Formula  Space group  Case  Functional  Remark  Result
V_O near the interface of m-ZrO₂ (001) over amorphous SiO₂  -  0.7 Å into the monoclinic ZrO2 from interface 1, total charge +1, reaction: H in the O vacancy → the vacancy + H on a nearby anion  HSE06 + transition-state theory with a kT/h prefactor  one path at one site in one model; not checked against measurements  decadic logarithm of the forward rate constant in 1/s, corrected for zero-point energy, at 125 °C -21.0; decadic logarithm of the forward rate constant in 1/s, corrected for zero-point energy, at 400 °C -6.9
Hf₀.₅Zr₀.₅O₂ (Pca2₁) doped with Ge at 6.25% of the cation sublattice  -  epitaxially strained to the (111) plane of the polar phase at -1% biaxial strain, in its own lowest-energy orientation, single Hf₁₅Zr₁₅Ge₂O₆₄ SQS  r2SCAN  not checked against measurements  shortest cell edge in the pseudocubic setting 5.006 angstrom; median of the three pseudocubic lattice parameters 5.046 angstrom; longest cell edge in the pseudocubic setting 5.286 angstrom
GaInO₄Zn  P2/m, no. 10  nitrogen-nitrogen pair (N_{O}–N_{O}), Ga and Zn ordered in rows, charge +3, spin 1/2, on the O site with 2 Ga and 2 Zn at a mean 1.99 Å and the O site with 1 Ga and 3 In at a mean 2.15 Å, about Cs symmetry  HSE06  -  total gallium spin population 0.05 electrons; total indium spin population 0.03 electrons; total nitrogen spin population 0.79 electrons; total oxygen spin population 0.09 electrons; total zinc spin population 0.03 electrons
bixbyite In2O3  Ia-3  N on O's site next to interstitial H, charge +1, spin 1/2, about C1 symmetry  r2SCAN on HSE06 geometries  this charge is never the stable one  total hydrogen spin population 0.00 electrons; total indium spin population -0.01 electrons; total nitrogen spin population 0.82 electrons; total oxygen spin population 0.19 electrons
methylated amorphous SiO₂ with 2.8 × 10¹⁴ Si-CH₃/cm² and 1.4 × 10¹⁴ OH/cm² (SiOCH model)  -  tetrakis(dimethylamido)hafnium adsorbed on a full inhibitor layer of acetic acid (bound by AcOH + OH* → C2H3O2* + H2O; 0.7 per nm²), 1.45 nm² surface unit cell, gas-phase pressure of 10 Pa  transition-state theory on optB88-vdW//r2SCAN+rVV10  not checked against measurements; one patch of a glass that a learned potential made; the slab may have a lower form; with estimated vibrations  log10 θ_mol,eq (fractional, non-reactive) at 250 °C -5.6
an isolated pair of neutral Cr and I atoms  -  lowest electronic state found  scalar-relativistic r2SCAN  -  HOMO energy at 2.2 Å -4.82 eV
bare (1̄11) surface of the monoclinic polymorph of ZrO₂  -  ordered monolayer of the sulfonic acid C18H38O3S (R-SO3H → RSO3* + H*, R = octadecyl, H* on a surface anion)  rev-vdW-DF2  not checked against measurements; a small difference, which magnifies errors  grafting energy per additional molecule between grafting densities of 2.25 and 4.51 nm⁻² (negative = favourable) -2.9 eV
NH₂/NH-terminated β-Si₃N₄(0001) with 6.0 NH₂ nm⁻² and 6.0 NH nm⁻²  -  F atom (in F4H3MoN2; bonded to Mo; accepting an H bond from N) of the adsorbed product of the step N-MoF5* + N2H4 → N-MoF4(NHNH2)* + HF (earlier: MoF6 binds at N-H and loses F as HF), surface concentration Γ = 0.67 nm⁻²  HSE06 ΔSCF on r2SCAN+rVV10 geometries  its lab check passed, but had no case like this; the product may have lower forms  F 1s core-electron binding energy (CEBE) from the adsorbate-free substrate's vacuum level on a scale anchored to one measured line 687.06 eV